Simulation summary

Formula; System; Method; Remark; Thermodynamic charge transition level ε(+1/0) referenced to the In0.5Ga0.5As valence band maximum [eV]; Conduction band minimum of In0.5Ga0.5As minus the (+1/0) charge transition level [eV]; (+1/0) charge transition level above the a-Al2O3 VBM [eV]; E_c − E(+1/0), amorphous Al2O3 [eV]; Thermodynamic charge transition level ε(0/-1) referenced to the In0.5Ga0.5As valence band maximum [eV]; Conduction band minimum of In0.5Ga0.5As minus the (0/-1) charge transition level [eV]
In vacancy in the interfacial region between Al2O3 and the As-terminated In0.5Ga0.5As(001) substrate; 2.3 Å toward the In0.5Ga0.5As interior from interface 2, at the lower, As-terminated (001) face of In0.5Ga0.5As against Al2O3, 4 As neighbour shell; DFT-HSE06; "one site in one model; one charge is only metastable; the defect moves or rebonds away from this site; this method missed its lab check"; 0.86; -0.34; 4.44; 0.99; 0.86; -0.34